- GeSi₃ (P4̄m2), +4.5% shear deformation between [110] and [001]: Tersoff (force field) strain energy 8.998 meV per atom, shear stress 3.108 GPa
- Rb₂PdC₂ (P3̄m1): PBEsol elastic tensor component C44 4.99 GPa, Poisson's ratio (Voigt–Reuss–Hill average) 0.314